Within r2SCAN meta-GGA, IrPdSi (space group F-43m) (remark: without LO-TO splitting) is found to have a highest phonon wavenumber at q = 0 (without LO–TO splitting) of 363 1/cm.

Cu4HfPt (space group No. 216) was studied in GGA-PBEsol, where its formation energy per atom equals -0.41 eV atom⁻¹.

Within r2SCAN meta-GGA, BLiPt2 (space group No. 164) is found to have a N(E) within ~0.2 eV of E_F of 0.228 states/eV per atom, a mean carrier speed at the Fermi energy of 6.530 10⁵ m/s, a direction-averaged Drude plasma frequency of 4.916 eV, an in-plane Drude plasma frequency of 5.393 eV, a free-carrier plasma energy in the c direction of 3.785 eV and a ρ_0λ averaged over transport directions of 17.04 10⁻¹⁶ Ω m².

Within r2SCAN meta-GGA, AgAl5MoNb (space group No. 25) is found to have an electron-phonon coupling strength λ of 0.199 and an electronic mean free path ℓ at 300 K of 8.194 nm.

ScSbO4 (space group I41/a) was studied in r²SCAN+D3(BJ), where its volume equals 11.0 Å3/atom.

Within HSE06 hybrid DFT, Hf2MgTi (space group No. 123) is found to have a formation energy per atom of 0.06 eV atom⁻¹.

La6As2Se3S (space group C2) was studied in HSEsol, where its N(E) within ~0.4 eV of E_F equals 0.371 states/eV per atom.

Within GGA-PBEsol, Ge2NiRuSr (space group No. 119) (+3% biaxial strain parallel to (001), zero out-of-plane strain) is found to have a softest optical mode frequency at q = 0 (negative if unstable) of 116.3 1/cm.

IrNbSi (space group No. 216) was studied in r2SCAN meta-GGA (remark: without LO-TO splitting), where its highest phonon wavenumber at q = 0 (without LO–TO splitting) equals 284 1/cm.

Within r2SCAN meta-GGA, MnCrB2 (space group Amm2) is found to have a N(E) within ~0.2 eV of E_F of 0.501 states/eV per atom, a mean carrier speed at the Fermi energy of 2.492 10⁵ m/s, a spin polarisation near the Fermi level of 37.77 % and a maximum atom-resolved spin moment of 2.549 Bohr magnetons.

Within r2SCAN meta-GGA, Hf2ZrCN2 (space group I4mm) is found to have a volume of 12.1 Å3/atom.

Within GGA-PBEsol, Na2SSnTe3Zn (space group No. 8) is found to have a softest optical mode frequency at q = 0 (negative if unstable) of 32.22 1/cm.

Within r2SCAN meta-GGA, ordered Mg0.5Zn0.5SnTe2 (space group No. 12) is found to have a N(E) within ~0.2 eV of E_F of 0.154 states/eV per atom.

ordered CdS0.5Te0.5 (space group No. 166) (pressurized to 2 GPa) was studied in r²SCAN+rVV10, where its density equals 6.924 g/cm³, its average nearest-neighbor distance equals 2.799 angstrom and its average distance from the Cd site to its first coordination shell equals 2.816 angstrom.

ordered In0.5Ga0.5Sb0.25As0.75 (space group No. 99) was studied in r²SCAN+SOC, where its computed band gap equals 0.00 eV.

Cs3InP2 (space group Ibam) was studied in MACE-MPA-0 (machine-learned potential), where its incompressibility equals 14 GPa.